- 4H-SiC, O in an interstitial position next to substitutional Ti on the Si site (O_i–Ti_Si), 4H polytype, charge +1, spin 1/2, on the quasi-cubic site of Si, about Cs symmetry, nucleus: Si with 4 C at 1.84 to 1.88 Å, 1.84 Å from the atom with the most spin, mean of 2 alike: DFT-HSE06 (remark: the isotropic part lacks core polarization) smallest-magnitude principal value of the ²⁹Si hyperfine tensor 22.3 MHz, middle principal silicon-29 HFC value by magnitude 23.6 MHz, ²⁹Si principal hyperfine coupling constant of largest magnitude 25.0 MHz
- zinc-blende SiGe (F-43m), Y on Si's site, an ordered alloy, charge 0, spin 1/2, about Cs symmetry, nucleus: Si with 4 Ge at 2.39 to 2.42 Å and 1 Y at 3.33 Å, 2.39 Å from the atom with the most spin: DFT-HSE06 (remark: sensitive to the k-mesh; the isotropic part lacks core polarization) smallest-magnitude principal value of the ²⁹Si hyperfine tensor -8.64 MHz, middle principal silicon-29 HFC value by magnitude -10.7 MHz, ²⁹Si principal hyperfine coupling constant of largest magnitude -15.9 MHz
- tetragonal HfSiO4 (I41/amd, tetragonal), substitutional Y on the Hf site (Y_Hf), charge 0, spin 1/2, about C1 symmetry, nucleus: Si with 4 O at 1.60 to 1.66 Å, 1.66 Å from the atom with the most spin: DFT-HSE06 (remark: the defect's images may have set the spin's place; the isotropic part lacks core polarization) smallest-magnitude principal value of the ²⁹Si hyperfine tensor 21.9 MHz, middle principal silicon-29 HFC value by magnitude 24.0 MHz, ²⁹Si principal hyperfine coupling constant of largest magnitude 24.9 MHz
- Si, Au on a lattice site next to Al on a lattice site (Au_Si–Al_Si), charge 0, spin 1, about C3v symmetry, nucleus: Si with 4 Si at 2.35 to 2.36 Å, 7.73 Å from the atom with the most spin, mean of 6 alike: DFT-HSE06 (remark: the ground state is unsure; the isotropic part lacks core polarization) smallest-magnitude principal value of the ²⁹Si hyperfine tensor -1.67 MHz, middle principal silicon-29 HFC value by magnitude -1.79 MHz, ²⁹Si principal hyperfine coupling constant of largest magnitude -4.59 MHz
- alpha-quartz SiO2, substitutional S on the O site next to substitutional Ga on the Si site (S_O–Ga_Si), charge 0, spin 1/2, about C1 symmetry, nucleus: Si with 3 O at 1.59 to 1.60 Å and 1 S at 2.12 Å, 2.12 Å from the atom with the most spin: DFT-HSE06 (remark: the isotropic part lacks core polarization) smallest-magnitude principal value of the ²⁹Si hyperfine tensor 24.1 MHz, middle principal silicon-29 HFC value by magnitude 24.6 MHz, ²⁹Si principal hyperfine coupling constant of largest magnitude 26.0 MHz
- β-Si3N4 (P63/m, hexagonal), substitutional Hf on the Si site next to substitutional Hf on the Si site (Hf_Si–Hf_Si), charge -1, spin 1/2, about C1 symmetry, nucleus: Si with 4 N at 1.67 to 1.77 Å, 3.07 Å from the atom with the most spin: DFT-HSE06 (remark: the isotropic part lacks core polarization) smallest-magnitude principal value of the ²⁹Si hyperfine tensor -17.5 MHz, middle principal silicon-29 HFC value by magnitude -17.8 MHz, ²⁹Si principal hyperfine coupling constant of largest magnitude -23.1 MHz
- zincblende BN, B vacancy next to substitutional Si on the B site (V_B–Si_B), charge 0, spin 1, about Cs symmetry, nucleus: Si with 4 N at 1.62 to 1.72 Å, part of the defect, 4.0 Å from the atom with the most spin: DFT-HSE06 (remark: the isotropic part lacks core polarization) smallest-magnitude principal value of the ²⁹Si hyperfine tensor -0.13 MHz, middle principal silicon-29 HFC value by magnitude -0.70 MHz, ²⁹Si principal hyperfine coupling constant of largest magnitude -1.13 MHz
- zircon-type ZrSiO4, H in an interstitial position next to the O vacancy (H_i–V_O), charge -2, spin 1/2, about C1 symmetry, nucleus: Si with 3 O at 1.70 to 1.72 Å, 2.75 Å from the atom with the most spin: DFT-HSE06 (remark: the isotropic part lacks core polarization) smallest-magnitude principal value of the ²⁹Si hyperfine tensor 51.0 MHz, middle principal silicon-29 HFC value by magnitude 62.2 MHz, ²⁹Si principal hyperfine coupling constant of largest magnitude 67.1 MHz
- Si2N2O (Cmc21), B on Si's site next to O on N's site, charge +1, spin 1/2, about C1 symmetry, nucleus: Si with 1 O at 1.61 Å and 3 N at 1.70 to 1.84 Å, 1.84 Å from the atom with the most spin: DFT-HSE06 (remark: the isotropic part lacks core polarization) smallest-magnitude principal value of the ²⁹Si hyperfine tensor 23.3 MHz, middle principal silicon-29 HFC value by magnitude 23.7 MHz, ²⁹Si principal hyperfine coupling constant of largest magnitude 24.5 MHz
- GaAs (gallium arsenide), substitutional Zn on the Ga site next to substitutional Si on the As site (Zn_Ga–Si_As), charge -1, spin 1/2, about C3v symmetry, nucleus: Si with 3 Ga at 2.38 Å and 1 Zn at 2.55 Å, part of the defect and with the most spin: DFT-HSE06 (remark: the isotropic part lacks core polarization) smallest-magnitude principal value of the ²⁹Si hyperfine tensor 7.23 MHz, middle principal silicon-29 HFC value by magnitude 7.23 MHz, ²⁹Si principal hyperfine coupling constant of largest magnitude -136 MHz
- GaN (gallium nitride), substitutional Si on the Ga site next to substitutional Mn on the Ga site (Si_Ga–Mn_Ga), charge 0, spin 5/2, about Cs symmetry, nucleus: Si with 4 N at 1.74 to 1.79 Å, part of the defect, 3.18 Å from the atom with the most spin: DFT-HSE06 (remark: the isotropic part lacks core polarization) smallest-magnitude principal value of the ²⁹Si hyperfine tensor -2.08 MHz, middle principal silicon-29 HFC value by magnitude -2.34 MHz, ²⁹Si principal hyperfine coupling constant of largest magnitude -3.69 MHz
- corundum (Al2O3), substitutional Si on the Al site next to substitutional N on the O site (Si_Al–N_O), charge +1, spin 1/2, about C1 symmetry, nucleus: Si with 5 O at 1.77 to 1.91 Å and 1 N at 1.80 Å, part of the defect, 1.8 Å from the atom with the most spin: DFT-HSE06 (remark: the isotropic part lacks core polarization) smallest-magnitude principal value of the ²⁹Si hyperfine tensor 33.6 MHz, middle principal silicon-29 HFC value by magnitude 34.3 MHz, ²⁹Si principal hyperfine coupling constant of largest magnitude 34.9 MHz